PBEsol gives TaTi2C [Cmmm] a ΔEf of -0.4 eV/atom.
PET-OMAD-S (machine-learned potential) predicts that trigonal Ta2Nb2CN [P3m1] has a ΔEf of -0.8 eV/atom.
PET-OMat-S (machine-learned potential) gives NiCu4Ag2In2 [C2/m] a ΔEf of 0.0 eV/atom.
SevenNet-l3i5 (machine-learned potential) predicts that tetragonal Ba2ScC4 [I4/mmm] has a ΔEf of 1.4 eV/atom.
PBEsol predicts that rhombohedral Mg3Hg2SeTe4 [R3m] has a ΔEf of -0.6 eV/atom.
PBEsol predicts that monoclinic Au2SnBi [Cm] has a ΔEf of -0.1 eV/atom.
PBEsol predicts that tetragonal Ca2MgAg4Al3 [P-4m2] has a ΔEf of -0.3 eV/atom.
rVV10 predicts that NpSb [P4/mmm] has a ΔEf of -0.4 eV/atom.
PBEsol gives rhombohedral TaNbCo3Cu [R3m] a ΔEf of -0.1 eV/atom.
LDA predicts that tetragonal YZrN2 [P4/mmm] has a ΔEf of -2.1 eV/atom.
optB88-vdW predicts that rhombohedral Nb4SiC5 [R3m] (remark: doubtful: it includes the strain energy of another functional's geometry) has a ΔEf of 0.3 eV/atom.
PET-OMat-S (machine-learned potential) gives tetragonal LaPtAuIn2 [P4/nmm] a ΔEf of -0.7 eV/atom.